{"formula": "InGaZnO4 (amorphous, low density, 4.75 g/cm³)", "case": "24 In atoms, defect-free, melt-quenched sample 3", "xc": "DFT-r2SCAN", "remark": "not checked against measurements; a learned potential made the glass", "std dev of initial-state ΔBE(In 1s) over atomic sites [eV]": 0.23, "minimum initial-state ΔBE(In 1s) referenced to the average BE [eV]": -0.42, "largest positive deviation of the initial-state In 1s core-electron binding energy (CEBE) from its mean over the atoms [eV]": 0.48}